Calculated properties

Formula, Symmetry, expt., Method, Result
Hf3Sc4O12, R3, -, PBE, crystal density 6.73 g/cm³; E_hull (compound itself excluded from the hull) 23 meV atom⁻¹; atomisation energy per atom 7.34 eV per atom
CsTc3Te3, Immm, -, r2SCAN+rVV10, crystal density 6.57 g/cm³; E_hull (compound itself excluded from the hull) 305 meV atom⁻¹; atomisation energy per atom 4.19 eV per atom; total density of states (TDOS) at E_F 0.50 per eV per atom
FeZnBTe4O12, I2_12_12_1, -, r2SCAN+U, crystal density 4.74 g/cm³
Co5Li3O8, R-3m, -, r2SCAN+U, crystal density 5.38 g/cm³; E_hull (compound itself excluded from the hull) 35 meV atom⁻¹
Bi2TlCl7, Cmcm, -, PBE, crystal density 3.76 g/cm³; E_hull (compound itself excluded from the hull) 32 meV atom⁻¹; atomisation energy per atom 2.73 eV per atom
Fe3B2, P4/mbm, -, r2SCAN, crystal density 7.11 g/cm³; E_hull (compound itself excluded from the hull) -2 meV atom⁻¹; atomisation energy per atom 5.53 eV per atom; total density of states (TDOS) at E_F 0.43 per eV per atom
MnPb2F6, C2/m, "MnPb2F6 (tetragonal, P42/nbc): density = 7.1 g/cm³ (powder, pycnometry)", r2SCAN, crystal density 7.24 g/cm³; E_hull (compound itself excluded from the hull) 32 meV atom⁻¹; atomisation energy per atom 4.21 eV per atom
Yb2AlSi2, P4/mbm, -, r2SCAN, crystal density 7.15 g/cm³; E_hull (compound itself excluded from the hull) -24 meV atom⁻¹; atomisation energy per atom 4.05 eV per atom; total density of states (TDOS) at E_F 0.92 per eV per atom